Calculated properties

Crystal & Space group & System & lab value & Method & Theoretical band gap E$_g$ [eV] \\
\hline
WMo$_2$S$_6$ & - & isolated sheet, ε$_{biax}$ = +3% in plane & - & DFT-HSE06 & 1.4 \\
TiPt2S3Se3 & P3m1 & - & - & HSEsol & 0.7 \\
In2Ga3Al3As8 & P3m1 & P3m1 order with 30% unlike pairs & - & HSE12s & 1.0 \\
Hf$_2$Zr$_2$Se$_7$Te & Cm, no. 8 & +2% [001] uniaxial strain & - & HSE06+D3(BJ) & 0.4 \\
Mg2HfPb & P4/mmm & +6.75% shear strain between [100] and [001] & - & HISS & 0.0 \\
PtGa & Pm$\bar{3}$m, no. 221 & using the PtAl cell parameters & unstrained PtGa (B20, P213): band gap 0 eV (a metal, no gap) & mBEEF & 0.0 \\
ZnNiN & P4/mmm, no. 123 & using the MgNiN cell parameters & - & WC & 0.0 \\
Pd$_2$Co$_3$In$_3$ & P$\bar{6}$2m, no. 189 & using the Pd$_2$Au$_3$In$_3$ cell parameters & - & DFT-r2SCAN & 0.0 \\
PbMg$_5$Se$_6$ & C2/m, no. 12 & - & - & M06-SX & 2.6 \\
NbMo$_2$Te$_6$ & P$\bar{6}$m2, no. 187 & - & - & DFT-r2SCAN & 0.0 \\
Ta$_6$MoW$_4$Cu & Imm2, no. 44 & - & - & DFT-HSE06 & 0.0 \\
Pb$_7$S$_5$Se$_2$ & C2/m, no. 12 & -1.5% (001) biaxial strain & - & HSE03+SOC & 0.0 \\